Simulation summary

Within WC, La2ScRhZn2 in I4/mmm (remark: doubtful: it includes the strain energy of another functional's geometry) is found to have an energy relative to the composition-weighted average of Sc3RhZn2 and La3RhZn2 in their P4/mmm forms of 60.47 meV per atom.

Within r²SCAN, La5ScRh2Zn4 in I4mm (remark: doubtful: the cell and its end members may not have kept one structure) is found to have an energy relative to the composition-weighted average of Sc3RhZn2 and La3RhZn2 in their P4/mmm forms of 38.08 meV per atom.